First-principles data

wurtzite ZnS / a photodiode's simulation (drift-diffusion, with HSE06's gap and AMSET on r2SCAN's bands) / bandwidth × quantum efficiency: 0.00 GHz
Pr2Au3In5 (Cmc21) / phonons alone in r2SCAN, at 300 K / r2SCAN electron mean free path at 300 K: 5.1 nm
Al2Zn3Ba (Cmcm), (100) slab / r2SCAN+rVV10 / surface energy: 1.0 J/m2
NbCa3O6 (Cmc21) / r2SCAN meta-GGA / mass density: 3.49 g/cc / energy relative to the most stable decomposition products: 151 meV atom⁻¹ / atomization energy per atom: 5.90 eV per atom
Zr4NiP (P4/mcc) / r2SCAN meta-GGA / magnetization M: 0.0 μB per atom
Mo5VCu6AgO24 (P1), gap: HSE06, wavelength: 589, thickness: 30 / r2SCAN+U with independent particles and HSE06's gap / difference in optical absorption threshold between polarizations: 0.00 eV / α at λ = 589 nm: 0.00 per μm / theoretical maximum solar cell efficiency for a film 30 nm thick: 3.9 % / IPA optical dielectric constant: 4.48
Sc2GeTe4 (C2/m), temperature: 300 / r2SCAN+rVV10 / κ_L,c(300 K) from DFT (r2SCAN) + phonon BTE: 1.35 W/m-K
CuSrSF (P4/nmm) / BSE on r2SCAN / sulfur K-edge XANES linear dichroic signal: 0.18 Mb / Bethe-Salpeter exciton binding energy E_b of the first S 1s absorption peak: -0.2 eV
Ga5Mn2 (P4/mbm), (310) slab / r2SCAN meta-GGA / surface energy: 1.0 J/m2
BiTe (P-3m1) / r2SCAN meta-GGA / luminous transmittance in daylight (10 nm film): 7 % / Q_LSP (−ε′/ε″) at 633 nm: 0.00 / power reflection coefficient at 633 nm: 71 % / reflectance contrast between polarisations at 633 nm: 1 points
GeF4 (I-43m) / HSE06 with spin-orbit coupling / calculated electronic band gap: 7.9 eV
AgZnInTe3 (C2221) / HSE06 hybrid DFT / calculated electronic band gap: 1.3 eV
Cu2SrGeSe4 (Ama2) / r2SCANh / calculated electronic band gap: 1.6 eV
Zn2AgF5 (Cmcm) / r2SCAN0 / calculated minimum direct band gap: 4.58 eV / mass density: 5.43 g/cc / energy relative to the most stable decomposition products: 36 meV atom⁻¹
Au3Sr2Sb (Imm2) / r2SCAN meta-GGA / transport spin polarisation P_t (negative for minority spin): 0.00 % / minimum plasma frequency over all directions: 0.86 eV / free-carrier plasma frequency along the direction where it is highest: 4.80 eV / ρλ product: 30.9 10⁻¹⁶ Ω m² / ρλ figure of merit along the optimum axis: 18.7 10⁻¹⁶ Ω m² / resistivity × electron MFP, worst axis: 585.9 10⁻¹⁶ Ω m²
Zr4Si3Sb5 (P-4m2) / r2SCAN meta-GGA / bulk elastic modulus: 106 GPa